Within PBEsol, ZrSi2O6 in C2, #5 (uniaxial strain ε = +1.2% along [010]) is found to have a calculated minimum direct band gap of 5.425 eV.

An ultrathin sheet of As4Se3S3 (uniaxial strain εxx = +1%, x ∥ shortest lattice vector) was studied in PBE (remark: doubtful), where its hole effective mass (harmonic mean over directions) equals 1.159 mₑ.

Within GFN1-xTB (tight binding), InGaPAs in P3m1 (-2.4% biaxial strain in the (0001) plane) is found to have an energy difference ΔE with respect to the unstrained lattice of 11.29 meV/atom and a direction-averaged in-plane stress σip (positive for tension) of -3.180 GPa.

Within PBE+D3(BJ), GaSbP2 in P-4m2 (on the lattice of GaAlP2) is found to have a lowest q = 0 optical phonon frequency ν_opt (minus sign if imaginary) of -155.2 cm⁻¹.

Within PBEsol, Ag3Cu2Cl5 in C2/m, #12 (-1% equibiaxial strain in (010)) (remark: doubtful) is found to have a direction-averaged in-plane stress σip (positive for tension) of -0.379 GPa.

MgCd2ZnO4 in P3m1, #156 was studied in r2SCAN, where its lattice parameter along the a axis equals 3.404 angstrom, its c-axis lattice parameter equals 11.14 angstrom, its ρ equals 5.622 g/cc and its mean nearest-neighbour distance equals 2.038 angstrom.

WMoS4 in P-6m2, #187 was studied in r2SCAN+rVV10, where its lowest q = 0 optical phonon frequency ν_opt (minus sign if imaginary) equals 28.24 cm⁻¹.

Within PET-OMat-S+D3(BJ) (machine-learned potential), Sb2Te3 in R-3m, #166 (+2% (0001) biaxial strain, out-of-plane dimension fixed) is found to have an energy difference ΔE with respect to the unstrained lattice of 5.603 meV/atom and a direction-averaged in-plane stress σip (positive for tension) of 1.409 GPa.

Within PBE, MnFeGa2 in P4/mmm, #123 is found to have a mean density of states in a window of roughly ±0.2 eV centred on EF of 0.784 states/eV per atom, a Fermi-surface average of vF of 2.920 10⁵ m/s, a spin polarization near the Fermi level of -63.65 % and a largest local spin magnetic moment μ_spin of 2.357 μ_B.

SiGe in P63mc, #186 (-4.5% (11-20) biaxial strain, out-of-plane dimension fixed) was studied in HSE06 (remark: doubtful: the gap is so narrow that the bands may be crossed or inverted), where its calculated minimum direct band gap equals 0.868 eV.

Within PBE, CuPt-ordered Ga2AsSb (uniaxial strain ε = -3% along [1-100]) is found to have a mean density of states in a window of roughly ±0.2 eV centred on EF of 0.032 states/eV per atom, an energy difference ΔE with respect to the unstrained lattice of 6.503 meV/atom and a uniaxial stress σ (positive in tension) of -2.496 GPa.

LuSnPBr in R3m, #160 (uniaxial strain ε = +1.5% along [0001]) was studied in r2SCAN, where its mean density of states in a window of roughly ±0.2 eV centred on EF equals 0.515 states/eV per atom and its Fermi-surface average of vF equals 2.573 10⁵ m/s.